* WSeS on MoSSe: r²SCAN+rVV10 interface binding energy 17.6 meV/Å², interlayer distance d 3.50 Å, interface dipole barrier 0.0363 eV
* LaYO3(100)/ZnGa2O4(110): r²SCAN+rVV10 with HSE06 band edges valence band offset of LaYO3 with respect to ZnGa2O4 -0.0534 eV, conduction band offset of LaYO3 with respect to ZnGa2O4 1.88 eV
* GeSb2Te4(0001) on top of AlSb(111)B: r²SCAN+rVV10 work of separation per unit area 0.464 J m⁻², shortest interfacial contact distance 2.68 Å, potential step due to the interface dipole -0.293 eV
* TlInS2(0001)/WSe2(0001): r²SCAN+rVV10 with HSE06 band edges valence band offset of TlInS2 with respect to WSe2 0.823 eV, conduction band offset of TlInS2 with respect to WSe2 0.191 eV
* ScTaO4(110) on top of cubic CdS(110): r²SCAN+rVV10 work of separation per unit area 0.458 J m⁻², shortest interfacial contact distance 2.30 Å, potential step due to the interface dipole -0.300 eV
* film of tetragonal MoO2(100) on KPrTe2(10-14): r²SCAN+rVV10 with HSE06 band edges (remark: this method failed a lab check: a barrier's change between two metals on one substrate; 4f levels left out) electron barrier height 1.38 eV, hole barrier height 0.223 eV
* P63/mmc MnSb(10-11) on P4/nmm PbClF(001): r²SCAN+rVV10 shortest interfacial contact distance 2.39 Å, potential step due to the interface dipole -1.03 eV
* TaVB (P42/mnm): r2SCAN volume 12.7 Å³/atom
* YSi/Si(110) Schottky contact, with interfacial Pd: r2SCAN interfacial energy γ 0.539 J m⁻²
* HfSi/ZnTe(110) Schottky contact: r2SCAN interfacial energy γ 1.00 J m⁻²
* antimonene monolayer/Co(0001): r²SCAN+rVV10 unrelaxed separation energy per unit area 1.46 J m⁻², monolayer–substrate separation 2.38 Å, contact work function 5.07 eV, change in vacuum level upon adsorption of the 2D material -0.764 eV
* Fm-3m Ag(100) on P4/nmm BaZrN2(001): r²SCAN+rVV10 with HSE06 band edges (remark: this method failed a lab check: a barrier's change between two metals on one substrate) electron barrier height 0.842 eV, hole barrier height 1.14 eV
* PbLa3 (Pm-3m): r2SCAN (remark: the crystal is unstable) exothermicity of the reaction with Mg(s) 0.55 eV per Mg atom
* film of Pt3Si(110) on ZnSiO3(110): r²SCAN+rVV10 with HSE06 band edges (remark: this method failed a lab check: a barrier's change between two metals on one substrate) electron barrier height 2.45 eV, hole barrier height 3.10 eV
* Ga4Mg7La3 (C2/m): r2SCAN weight gain in the first step of magnesium uptake 15.4 %
* Zn2PtHf (F-43m): r2SCAN volumetric mass density 13.19 g/cm^3, formation energy with respect to competing phases 79 meV per atom, E_coh 4.36 eV atom⁻¹, D(EF) 0.40 per eV per atom
* hexagonal YSi2(10-10) on top of Bi2O2Te(112), lattice match 3: r²SCAN+rVV10 (remark: this method failed a lab check: work of separation) work of separation per unit area 0.651 J m⁻²
* La2SiO5(100) with an Ir(111) overlayer: r²SCAN+rVV10 equilibrium interfacial distance d0 2.22 Å
* SrBi2Ta2O9(110) on top of SrCN2(11-20): r²SCAN+rVV10 work of separation per unit area 0.994 J m⁻², shortest interfacial contact distance 2.17 Å, potential step due to the interface dipole 1.32 eV
* film of ZrSiS(001) on TlInTe2(100), lattice match 2: r²SCAN+rVV10 with HSE06 band edges (remark: this method failed a lab check: a barrier's change between two metals on one substrate) electron barrier height 0.0338 eV, hole barrier height 0.879 eV
* NiMnSb(100) on top of Sr3As4(110): r²SCAN+rVV10 (remark: this method failed a lab check: work of separation) work of separation per unit area 1.75 J m⁻²
* TaRu(101) on top of Hf2N2S(0001): r²SCAN+rVV10 shortest interfacial contact distance 2.04 Å, potential step due to the interface dipole 0.309 eV
* monolayer MgBr2 stacked on monolayer Bi2Te2S: r²SCAN+rVV10 with HSE06 band edges (remark: this method failed a lab check: barrier for holes) valence band offset of Bi2Te2S with respect to MgBr2 2.41 eV
* hexagonal MoS2(0001) on top of InP(111)A, lattice match 2: r²SCAN+rVV10 work of separation per unit area 0.374 J m⁻², shortest interfacial contact distance 3.15 Å, potential step due to the interface dipole 0.0290 eV